formula & case & theory & remark & energy of the conduction valley at K relative to the valley between Γ and K (undoped host) [eV] & change on doping in the energy of the conduction valley at K relative to the valley between Γ and K [eV] \\
\hline
S-site-doped 2H-MoS2 (P63/mmc) with an atomic ratio P/(S + P) of 2.08% (7.7×10²⁰ cm⁻³) & bulk layered structure, periodically repeated neutral impurities, r2SCAN+rVV10 lattice of the pure host, spin-orbit coupling not included & TASK on r2SCAN+rVV10 geometries & not checked against measurements & -0.072 & 0.011 \\